formula  system  method  remark  isotropic Fe-57 hyperfine coupling of the atom with the most spin (charge state 0) [MHz]
extra iron atom in an interstitial position near the (001) Si/SiO2 boundary (atomistic model 2)  1.5 Å into the Si from interface 1, bonded to 4 O at charge +2, bonded to 6 Si at charge -2  HSE06  one site in one model; the defect moves or rebonds away from this site; this method missed its lab check  -23.1